compound  space group  system  method  remark  result
Ti5TaSb2  P-4m2  -2% uniaxial strain along [001]  DFT (r2SCAN)  -  mean transverse strain 0.562 %
LaNbS4  I41/a  -  TASK  doubtful  electron effective mass 1.46 electron masses
NaAlSiSe4  I-4  -  DFT (PBEsol)  -  bulk modulus 23 GPa
LaPdSi2  Cmcm  -  PET-OMAD-S (machine-learned potential)  -  bulk modulus 105 GPa